DFT results

Formula, Symmetry, Theory, Remark, Formation energy [eV per atom]
MnCo₄Ga₃, R-3m, SCAN+rVV10, doubtful: it includes the strain energy of another functional's geometry, -0.28
Cd₃Pt₄Li, I4/mmm, r2SCAN+SOC, doubtful: it includes the strain energy of another functional's geometry, -0.40